Calculated properties

r2SCAN gives the La-In-Ga compound La2In2Ga [C2/m, No. 12] a bare conduction-electron plasma energy Ep of 2.10 eV, a minimum unscreened plasma energy over polarizations of 1.86 eV, an energy of the lowest-lying plasmon of 12.02 eV, a solar absorptance αs (opaque) of 48 %, a visible transmittance T_vis at a film thickness of 10 nm of 26 % and a spectral width of the hyperbolic regime of 0.00 eV. r2SCAN gives the Ag-Au-Al compound Ag4Au5Al [P4/mmm, No. 123] a bare conduction-electron plasma energy Ep of 7.32 eV, a minimum unscreened plasma energy over polarizations of 6.81 eV, a plasmonic quality factor −ε1/ε2 at 633 nm of 2.1, a solar absorptance αs (opaque) of 18 %, a visible transmittance T_vis at a film thickness of 10 nm of 39 % and a spectral width of the hyperbolic regime of 0.00 eV. r2SCAN gives RhAl7 [Fm-3m] a bare conduction-electron plasma energy Ep of 6.70 eV, an energy of the lowest-lying plasmon of 16.94 eV, a plasmonic quality factor −ε1/ε2 at 633 nm of 0.55, a solar absorptance αs (opaque) of 25 %, a visible transmittance T_vis at a film thickness of 10 nm of 12 % and an average imaginary part of the interband relative permittivity (800–2500 nm) of 76. r2SCAN gives niobium copper silicide (NbCuSi) [I4/mmm, No. 139] a bare conduction-electron plasma energy Ep of 3.05 eV, an energy of the lowest-lying plasmon of 19.52 eV, a solar absorptance αs (opaque) of 45 %, a visible transmittance T_vis at a film thickness of 10 nm of 22 %, a spectral width of the hyperbolic regime of 0.00 eV and an average imaginary part of the interband relative permittivity (800–2500 nm) of 38. r2SCAN gives the V-W-Co compound V6WCo [Pm-3, No. 200] a bare conduction-electron plasma energy Ep of 3.78 eV, an energy of the lowest-lying plasmon of 11.49 eV, a plasmonic quality factor −ε1/ε2 at 633 nm of 0.28, a solar absorptance αs (opaque) of 33 %, a visible transmittance T_vis at a film thickness of 10 nm of 13 % and an average imaginary part of the interband relative permittivity (800–2500 nm) of 65. r2SCAN gives Ti4Ni4Si7 [I4/mmm] a bare conduction-electron plasma energy Ep of 2.19 eV, a minimum unscreened plasma energy over polarizations of 1.91 eV, a solar absorptance αs (opaque) of 46 %, a visible transmittance T_vis at a film thickness of 10 nm of 25 % and an average imaginary part of the interband relative permittivity (800–2500 nm) of 36. r2SCAN gives the Ag-Au-Al compound AgAu4Al [Cmmm, No. 65] a bare conduction-electron plasma energy Ep of 6.91 eV, a minimum unscreened plasma energy over polarizations of 6.66 eV, a plasmonic quality factor −ε1/ε2 at 633 nm of 1.8, a solar absorptance αs (opaque) of 21 %, a visible transmittance T_vis at a film thickness of 10 nm of 39 % and a spectral width of the hyperbolic regime of 0.00 eV. r2SCAN predicts that the Y-Ag-Zn compound Y3Ag2Zn7 [R-3m, No. 166] has a bare conduction-electron plasma energy Ep of 4.58 eV, a minimum unscreened plasma energy over polarizations of 4.05 eV, an energy of the lowest-lying plasmon of 12.03 eV, a plasmonic quality factor −ε1/ε2 at 633 nm of 1.2, a solar absorptance αs (opaque) of 32 % and a visible transmittance T_vis at a film thickness of 10 nm of 49 %. r2SCAN predicts that the La-Ru-Zn compound La2RuZn16 [R3m, No. 160] has a bare conduction-electron plasma energy Ep of 2.76 eV, an energy of the lowest-lying plasmon of 12.82 eV, a plasmonic quality factor −ε1/ε2 at 633 nm of 0.35, a solar absorptance αs (opaque) of 34 %, a visible transmittance T_vis at a film thickness of 10 nm of 19 % and a spectral width of the hyperbolic regime of 0.00 eV. r2SCAN gives the Sc-Al compound Sc3Al [Pm-3m, No. 221] a bare conduction-electron plasma energy Ep of 2.93 eV, an energy of the lowest-lying plasmon of 13.39 eV, a plasmonic quality factor −ε1/ε2 at 633 nm of 0.43, a solar absorptance αs (opaque) of 42 %, a visible transmittance T_vis at a film thickness of 10 nm of 34 % and an average imaginary part of the interband relative permittivity (800–2500 nm) of 36. r2SCAN predicts that the Ir-Sn-Bi compound IrSnBi [F-43m, No. 216] has a bare conduction-electron plasma energy Ep of 5.32 eV, an energy of the lowest-lying plasmon of 15.75 eV, a plasmonic quality factor −ε1/ε2 at 633 nm of 0.00, a solar absorptance αs (opaque) of 43 %, a visible transmittance T_vis at a film thickness of 10 nm of 24 % and an average imaginary part of the interband relative permittivity (800–2500 nm) of 22. r2SCAN gives calcium gold germanide (CaAu6Ge2) [P4/mmm, No. 123] a bare conduction-electron plasma energy Ep of 5.70 eV, a minimum unscreened plasma energy over polarizations of 5.24 eV, an energy of the lowest-lying plasmon of 10.96 eV, a plasmonic quality factor −ε1/ε2 at 633 nm of 0.37, a solar absorptance αs (opaque) of 35 % and a visible transmittance T_vis at a film thickness of 10 nm of 26 %.